{"compound": "β-Si3N4", "space_group": "P63/m", "system": "C on Si's site next to P on Si's site, charge 0, spin 1/2, about C1 symmetry, nucleus: Si with 4 N at 1.72 to 1.74 Å, 2.52 Å from the atom with the most spin", "method": "hybrid DFT (HSE06)", "remark": "the isotropic part lacks core polarization", "²⁹Si principal hyperfine coupling constant (smallest in magnitude) [MHz]": -67.0, "intermediate-magnitude principal value of the ²⁹Si hyperfine tensor [MHz]": -67.1, "silicon-29 hyperfine interaction along the principal axis of strongest coupling [MHz]": -78.6}
{"compound": "4H-SiC", "space_group": "P63mc", "system": "O on C's site next to O on C's site, 4H polytype, charge -1, spin 1/2, on the hexagonal site of C and the hexagonal site of C, about C1 symmetry, nucleus: Si with 3 C at 1.94 to 1.98 Å and 1 Si at 2.35 Å, 2.9 Å from the atom with the most spin", "method": "hybrid DFT (HSE06)", "remark": "the isotropic part lacks core polarization", "²⁹Si principal hyperfine coupling constant (smallest in magnitude) [MHz]": 0.69, "intermediate-magnitude principal value of the ²⁹Si hyperfine tensor [MHz]": 1.94, "silicon-29 hyperfine interaction along the principal axis of strongest coupling [MHz]": -22.3}
{"compound": "diamond cubic Si", "space_group": "Fd-3m", "system": "Sn on Si's site next to interstitial H, charge 0, spin 1/2, about C3v symmetry, nucleus: Si with 3 Si at 2.34 to 2.35 Å and 1 Sn at 2.55 Å, 2.55 Å from the atom with the most spin, mean of 3 alike", "method": "hybrid DFT (HSE06)", "remark": "this charge is never the stable one; sensitive to the k-mesh; the isotropic part lacks core polarization", "²⁹Si principal hyperfine coupling constant (smallest in magnitude) [MHz]": 0.03, "intermediate-magnitude principal value of the ²⁹Si hyperfine tensor [MHz]": -1.02, "silicon-29 hyperfine interaction along the principal axis of strongest coupling [MHz]": -12.1}
{"compound": "α-quartz silicon dioxide", "space_group": "P3₂21", "system": "Al_{Si}–N_{O} complex, charge +1, spin 1/2, about C1 symmetry, nucleus: Si with 3 O at 1.59 to 1.63 Å and 1 N at 1.82 Å, 1.82 Å from the atom with the most spin", "method": "hybrid DFT (HSE06)", "remark": "the isotropic part lacks core polarization", "²⁹Si principal hyperfine coupling constant (smallest in magnitude) [MHz]": 17.7, "intermediate-magnitude principal value of the ²⁹Si hyperfine tensor [MHz]": 20.6, "silicon-29 hyperfine interaction along the principal axis of strongest coupling [MHz]": 21.6}